- amorphous InGaZnO₄ quenched at 3 K/ps, Zn atom (bonded to 3 O and 1 H; to 4 O without the defect; 1.70 Å from the defect) at an O vacancy holding two H (charge +2; as one H on metal and a hydroxyl; the missing O was bonded to 1 In, 1 Ga and 2 Zn; nearest metals Ga at 1.9 Å, Zn at 2.1 Å, Zn at 2.5 Å, In at 2.6 Å and Ga at 3.5 Å): HSE06 on r²SCAN geometries (remark: such values missed their lab check; a learned potential made the glass; includes a lasting rearrangement of the glass) ⁶⁷Zn quadrupole coupling C_Q (eQV_zz/h) 14.2 MHz
- amorphous In-Ga-Zn oxide (In:Ga:Zn = 1:1:2), Zn atom (bonded to 5 O at 1.94 to 2.17 Å), defect-free, quenched sample 1: HSE06 on r²SCAN geometries (remark: such values missed their lab check; a learned potential made the glass; the sign means little, as η is near 1) ⁶⁷Zn quadrupole coupling C_Q (eQV_zz/h) -24.3 MHz
- amorphous gallium zinc oxide with an atomic Ga:Zn ratio of 1:5, Zn atom (bonded to 4 O at 1.93 to 2.06 Å) (the higher in coupling of 2 such), defect-free, quenched sample 1: HSE06 on r²SCAN geometries (remark: such values missed their lab check; a learned potential made the glass) ⁶⁷Zn quadrupole coupling C_Q (eQV_zz/h) 21.4 MHz
- amorphous In-Ga-Zn oxide (In:Ga:Zn = 1:1:4), Zn atom (bonded to 4 O at 1.94 to 2.11 Å), defect-free, quenched sample 4: r²SCAN (remark: such values missed their lab check; a learned potential made the glass) ⁶⁷Zn quadrupole coupling C_Q (eQV_zz/h) 19.6 MHz, asymmetry ηQ of the quadrupole coupling tensor 0.29
- amorphous gallium zinc oxide with an atomic Ga:Zn ratio of 1:2, Zn atom (bonded to 4 O; 3.32 Å from the defect) at interstitial H (charge +1; as a hydroxyl; nearest metals Zn at 2.5 Å, Zn at 2.7 Å, Zn at 2.8 Å, Ga at 2.8 Å and Ga at 3.1 Å): r²SCAN (remark: such values missed their lab check; a learned potential made the glass; includes a lasting rearrangement of the glass) ⁶⁷Zn quadrupole coupling C_Q (eQV_zz/h) 19.7 MHz, asymmetry ηQ of the quadrupole coupling tensor 0.83
- amorphous oxide with a metal composition of In:Ga:Zn = 1:3:2, Zn atom (bonded to 5 O at 2.00 to 2.12 Å), defect-free, quenched sample 4: r²SCAN with semicore states (remark: such values missed their lab check; a learned potential made the glass) ⁶⁷Zn quadrupole coupling C_Q (eQV_zz/h) -15.5 MHz
- amorphous In-Ga-Zn oxide (In:Ga:Zn = 5:1:6), Zn atom (bonded to 4 O at 1.93 to 2.01 Å) (the higher in coupling of 2 such), defect-free, quenched sample 1: r²SCAN with semicore states (remark: such values missed their lab check; a learned potential made the glass) ⁶⁷Zn quadrupole coupling C_Q (eQV_zz/h) 27.9 MHz
- amorphous In-Ga-Zn oxide (In:Ga:Zn = 1:3:6), Zn atom (bonded to 4 O; 3.54 Å from the defect) at an O vacancy (charge 0; the missing O was bonded to 1 Ga and 3 Zn; nearest metals Zn at 1.5 Å, Zn at 1.6 Å, Zn at 1.9 Å, Ga at 2.6 Å and Zn at 3.1 Å): r²SCAN (remark: such values missed their lab check; a learned potential made the glass; includes a lasting rearrangement of the glass) ⁶⁷Zn quadrupole coupling C_Q (eQV_zz/h) 15.5 MHz, asymmetry ηQ of the quadrupole coupling tensor 0.67
- amorphous indium zinc oxide with an atomic In:Zn ratio of 1:2, Zn atom (bonded to 4 O at 1.96 to 2.09 Å), defect-free, quenched sample 1: HSE06 on r²SCAN geometries (remark: such values missed their lab check; a learned potential made the glass) ⁶⁷Zn quadrupole coupling C_Q (eQV_zz/h) 16.9 MHz
- amorphous indium zinc oxide with an atomic In:Zn ratio of 1:5, Zn atom (bonded to 4 O; 3.33 Å from the defect) at an O vacancy (charge 0; the missing O was bonded to 1 In and 3 Zn; nearest metals Zn at 1.7 Å, Zn at 1.8 Å, Zn at 2.1 Å, In at 2.2 Å and Zn at 2.9 Å): LAK on r²SCAN geometries (remark: such values missed their lab check; a learned potential made the glass; it may ionize in a larger cell) ⁶⁷Zn quadrupole coupling C_Q (eQV_zz/h) 30.5 MHz
- amorphous In-Zn oxide (In:Zn = 1:3), Zn atom (bonded to 4 O; 3.19 Å from the defect) at an O vacancy (charge +2; the missing O was bonded to 1 In and 3 Zn; nearest metals Zn at 1.7 Å, In at 2.0 Å, Zn at 2.6 Å, Zn at 3.1 Å and Zn at 3.2 Å): r²SCAN (remark: such values missed their lab check; a learned potential made the glass) ⁶⁷Zn quadrupole coupling C_Q (eQV_zz/h) 22.1 MHz, asymmetry ηQ of the quadrupole coupling tensor 0.20
- amorphous In-Ga-Zn oxide (In:Ga:Zn = 2:1:1), Zn atom (bonded to 4 O; 3.64 Å from the defect) at an O vacancy (charge +2; the missing O was bonded to 3 In and 1 Zn; nearest metals Zn at 2.1 Å, In at 2.2 Å, In at 2.8 Å, In at 2.9 Å and Ga at 3.1 Å): LAK on r²SCAN geometries (remark: such values missed their lab check; a learned potential made the glass; includes a lasting rearrangement of the glass; the sign means little, as η is near 1) ⁶⁷Zn quadrupole coupling C_Q (eQV_zz/h) -22.7 MHz